Calculated properties

optB86b-vdW gives CaC<sub>6</sub> (P6<sub>3</sub>/mmc, hexagonal) a density of states within about 0.4 eV of the Fermi energy of 0.201 states/eV per atom.
vdW-DF-cx predicts that pentaniobium trisilicide (Nb<sub>5</sub>Si<sub>3</sub>) (Fmmm, orthorhombic) has a density of states within about 0.4 eV of the Fermi energy of 0.416 states/eV per atom.
HSEsol gives Sn<sub>Ta</sub> in TaNb<sub>2</sub>MoC<sub>2</sub> (P3m1, trigonal) (substituted fraction x = 1/4) a density of states within about 0.4 eV of the Fermi energy of 0.260 states/eV per atom.
r²SCAN gives B<sub>i</sub><sup>×</sup> in NbMo<sub>7</sub> (R-3m, rhombohedral) (simulation box of 32 atoms) a density of states within about 0.4 eV of the Fermi energy of 0.554 states/eV per atom.
r²SCAN gives Sr<sub>Ba</sub> in Ba<sub>2</sub>TiRuO<sub>6</sub> (I4/mmm, tetragonal) (substituted fraction x = 1/6) a density of states within about 0.4 eV of the Fermi energy of 0.222 states/eV per atom, a near-E<sub>F</sub> spin polarization of -97.96 %, a total magnetization of the cell of 6 μB and a largest local spin magnetic moment μ<sub>spin</sub> of 1.248 μB.
HSEsol gives Pb<sub>Al</sub> (site 3 of 3) in NbRu<sub>6</sub>Al<sub>5</sub> (C2/m, monoclinic) (substituted fraction x = 1/10) a density of states within about 0.4 eV of the Fermi energy of 0.379 states/eV per atom.
PBEsol predicts that Cu<sub>Co</sub> in BaCoGa<sub>4</sub> (Pmma, orthorhombic) (substituted fraction x = 1/4) has a density of states within about 0.4 eV of the Fermi energy of 0.402 states/eV per atom.
r²SCAN predicts that Pt<sub>In</sub> in Pd<sub>3</sub>In (Pm-3m, cubic) (25% Pt substitution) has a density of states within about 0.4 eV of the Fermi energy of 0.846 states/eV per atom.
MS0 gives Hf substituting for Zr (13-fold site) in Zr6CoSn2 (P-62m) (1 in 18) a density of states within about 0.4 eV of the Fermi energy of 1.007 states/eV per atom.
r²SCAN+SOC gives Nb3Si2 (P4/mbm) a density of states within about 0.4 eV of the Fermi energy of 0.542 states/eV per atom.
optPBE-vdW predicts that YPtAs (P6<sub>3</sub>/mmc, hexagonal) has a density of states within about 0.4 eV of the Fermi energy of 0.265 states/eV per atom.
LDA predicts that V<sub>Sb</sub><sup>×</sup> (site 1 of 3) in Sr<sub>2</sub>CaPd<sub>3</sub>Sb<sub>4</sub> (P-4m2, tetragonal) (simulation box of 30 atoms) has a density of states within about 0.4 eV of the Fermi energy of 0.454 states/eV per atom.
optB88-vdW predicts that Mg<sub>5</sub>Y<sub>6</sub>Bi (Immm, orthorhombic) has a density of states within about 0.4 eV of the Fermi energy of 0.839 states/eV per atom.
optB88-vdW gives a neutral Pd vacancy (next to 4 Nb and 8 Pd) in CaNbPd6 (P4/mmm) (32-atom cell) (remark: doubtful) a density of states within about 0.4 eV of the Fermi energy of 0.378 states/eV per atom.
MS-PBEl gives ZrNbSi (Pnma, orthorhombic) a density of states within about 0.4 eV of the Fermi energy of 0.576 states/eV per atom.
HSE06 predicts that Au<sub>Cu</sub> in RuCo<sub>5</sub>Cu<sub>2</sub> (P-6m2, hexagonal) (25% Au substitution) (remark: doubtful: the cells may be in different spin or electronic states, so their differences needn't come from the stated change) has a density of states within about 0.4 eV of the Fermi energy of 0.317 states/eV per atom, a near-E<sub>F</sub> spin polarization of -19.27 %, a total magnetization of the cell of 22.75 μB and a largest local spin magnetic moment μ<sub>spin</sub> of 2.237 μB.
PBEsol predicts that Cu<sub>5</sub>Au<sub>3</sub>In (Imm2, orthorhombic) has a density of states within about 0.4 eV of the Fermi energy of 0.317 states/eV per atom, a highest Gamma-point phonon wavenumber of the calculated cell of 183.6 cm-1 and a ΔE<sub>mix</sub> vs. I4/mmm Cu<sub>8</sub>In and I4/mmm Au<sub>8</sub>In of -26.97 meV per atom.
LDA predicts that Si<sub>Sn</sub> in VPd<sub>9</sub>Sn<sub>2</sub> (P4/mmm, tetragonal) (substituted fraction x = 1/4) has a density of states within about 0.4 eV of the Fermi energy of 0.600 states/eV per atom, a near-E<sub>F</sub> spin polarization of 40.74 % and a largest local spin magnetic moment μ<sub>spin</sub> of 1.101 μB.
mBEEF gives pyrite-type rhodium(IV) oxide a density of states within about 0.4 eV of the Fermi energy of 0.660 states/eV per atom.
LDA predicts that V<sub>Nb</sub><sup>×</sup> in ZrNbCo<sub>4</sub> (F-43m, cubic) (simulation box of 24 atoms) has a density of states within about 0.4 eV of the Fermi energy of 1.479 states/eV per atom, a near-E<sub>F</sub> spin polarization of -10.21 %, a total magnetization of the cell of 4.656 μB and a largest local spin magnetic moment μ<sub>spin</sub> of 0.630 μB.
r²SCAN+rVV10 gives V<sub>Ca</sub><sup>×</sup> (next to 3 Ca, 12 Ni and 1 Y) in Ca<sub>3</sub>YNi<sub>8</sub> (Cm, monoclinic) (simulation box of 36 atoms) (remark: doubtful: the average over energy may be far from the value at the Fermi level itself, and can even change the other way) a density of states within about 0.4 eV of the Fermi energy of 0.814 states/eV per atom.
HSE06 predicts that V<sub>8</sub>W (I4/mmm, tetragonal) has a density of states within about 0.4 eV of the Fermi energy of 1.074 states/eV per atom.
optPBE-vdW gives V<sub>6</sub>WGe (Pm-3, cubic) a density of states within about 0.4 eV of the Fermi energy of 0.954 states/eV per atom.
rev-vdW-DF2 gives Ta<sub>2</sub>CrS<sub>6</sub> (P-31m, trigonal) a density of states within about 0.4 eV of the Fermi energy of 0.335 states/eV per atom, a near-E<sub>F</sub> spin polarization of -37.77 %, a largest local spin magnetic moment μ<sub>spin</sub> of 2.249 μB and a ΔE<sub>mix</sub> vs. P-3m1 TaS<sub>2</sub> and P-3m1 CrS<sub>2</sub> of -46.34 meV per atom.